Computed values

When an As dangling bond (backed by two Ga and one In) with added OH near the interface of Al2O3 on In0.5Ga0.5As(110) (interface 1 (upper (110) face of In0.5Ga0.5As under Al2O3), 0.6 Å into In0.5Ga0.5As) is calculated with hybrid DFT (HSE06) (remark: one site in one model; a lower structure may be missing; the passivant doesn't stay bonded at the defect; the defect moves or rebonds away from this site; its depth differs with its charge; this method missed its lab check), the Et − Ev (-1/-2), In0.5Ga0.5As is 0.11 eV.